| crystal | space group | method | heat of formation [eV/atom] |
|---|---|---|---|
| monoclinic NbO8Sc2Ta | #5 | r2SCAN | -3.42 |
| Si2Ge2C | Cm | PET-OMAD-S (machine-learned potential) | 0.28 |
| trigonal Al2NP | #156 | PBE | -0.67 |
| orthorhombic Hg3S3SnTe | #25 | PBEsol | -0.14 |